{"compound": "trigonal Bi3Te2Se", "space_group": "No. 156", "method": "GFN1-xTB (tight binding)", "cell volume per atom [A^3/atom]": 30}
{"compound": "tetragonal MnCoAl2", "space_group": "No. 123", "system": "biaxially strained by +2.4% in the (110) plane", "method": "optB88-vdW", "calculated E_gap [eV]": 0.0}
{"compound": "hexagonal In2GaAlO6", "space_group": "No. 187", "system": "P = 2 GPa", "method": "DFT (r2SCAN)", "lowest optical-branch frequency at the BZ center (negative for an imaginary mode) [cm⁻¹]": 92.40}
{"compound": "MgZnSSe", "space_group": "P3m1", "system": "+1.5% biaxial strain in the (0001) plane", "method": "DFT-PBE", "hole effective mass (harmonic mean over directions) [m_e]": 0.513, "strain energy [meV atom⁻¹]": 2.980, "average in-plane normal stress (+ tensile, − compressive) [GPa]": 1.419}